Calculated properties

Cl substituting for Mo at the (112)[1-10] symmetric tilt grain boundary in C11b MoSi2, 1.22 solute atoms per nm² by RPBE (remark: not checked against measurements) => segregation energy from the same sort of site in bulk MoSi2 (negative if bound) (most stable site) -1.96 eV
low-density amorphous structure of InGaZnO4 at 5.53 grams per cubic centimetre, Ga atom (bonded to 4 O; 2.50 Å from the defect) at interstitial H (charge -1; as a hydroxyl; nearest metals In at 2.5 Å, Ga at 2.5 Å, Ga at 2.6 Å, Zn at 2.6 Å and In at 3.1 Å) by HSE06 on r2SCAN geometries (remark: such values missed their lab check; a learned potential made the glass; metals trap two of the electrons, and in HSE06 such forms are almost never as stable as charge +1; includes a lasting rearrangement of the glass; the sign means little, as η is near 1) => quadrupole coupling C_Q of ⁷¹Ga -24.6 MHz
2,2,6,6-tetramethyl-3,5-heptanedione (enol) adsorbed on hydroxylated monoclinic ZrO2(-111), with 4.5 bridging OH per nm², not dissociated, surface concentration 0.56E14 cm-2 by r2SCAN+rVV10 (remark: at best metastable, as a reacted form is lower in r2SCAN+rVV10) => net Bader charge on the adsorbate 0.01 e, vacuum level shift on adsorption -0.75 eV
a-Si3N4 surface bearing 4.3 NH2 groups and 4.3 NH groups per nm², reaction [C2H2N3]* + Ru(EtCp)2 → EtCp* + [C2H2N3]Ru(EtCp) (Ru(EtCp)2 = bis(ethylcyclopentadienyl)ruthenium) at a full inhibitor layer of 1,2,4-triazole (bound by triazole + NH2* → C2H2N3* + NH3; 3.4 per nm²), less one molecule per cell,, in-plane cell area 1.16 nm², pressure of the gas 10 Pa by transition-state theory on optB88-vdW//r2SCAN+rVV10 (remark: not checked against measurements; from a constrained structure, not a true saddle; its edge-sharing tetrahedra may be unusually reactive; one patch of a glass that a learned potential made; the slab has a lower form; with estimated vibrations) => log10 of the rate constant of the reaction from the adsorbed state in s⁻¹ (250 °C) -38.5
the gas-phase dissociative ionization e⁻ + AlMe(OMe)2 → AlMe(OMe) + OCH3⁺ (rearranged) + 2 e⁻ by PBE0-D3(BJ)//ωB97X-D3(BJ) (remark: not checked against measurements) => thermochemical threshold energy at 0 K 11.99 eV
isolated neutral Si–Lu atom pair, lowest electronic state found, interaction energy divided by the bare nuclear Coulomb repulsion by scalar-relativistic r2SCAN (remark: not checked against measurements) => screening function (1.2 Å apart) 0.00399, screening function (1.3 Å apart) 0.00276, screening function (1.4 Å apart) 0.00190, screening function (1.5 Å apart) 0.00129, screening function (1.6 Å apart) 0.000847, screening function (1.8 Å apart) 0.000267
InGaZnO4 (R3m) containing 3.1×10²¹ cm⁻³ of Sn_Zn defects (25% of Zn sites), host crystal with unmixed Ga and Zn layers at its undoped r2SCAN lattice constants, regularly spaced neutral dopants, without spin-orbit effects by LAK on r2SCAN geometries (remark: not checked against measurements) => shift on doping of the lowest level into which the valence band edge splits -0.716 eV, spectral weight of the lowest level into which the valence band edge splits 13 %, shift on doping of the second-lowest level into which the valence band edge splits -0.404 eV, spectral weight of the second-lowest level into which the valence band edge splits 70 %
clean copper (111) surface, reaction Hf(NMe2)4 → Hf(NMe2)3* + NMe2* (Hf(NMe2)4 = tetrakis(dimethylamido)hafnium) at a full inhibitor layer of butyl(dimethylamino)dimethylsilane (bound by SiMe2(nBu)(NMe2) → SiC8H20N* + ½ H2; 1.3 per nm²), lateral cell area: 1.48 nm² by r2SCAN+rVV10 (remark: not checked against measurements; an unconfirmed saddle; the inhibitors move aside, over an unknown barrier) => transition-state energy (relative to the separated reactants) 0.21 eV, activation barrier (from the adsorbed state) 1.10 eV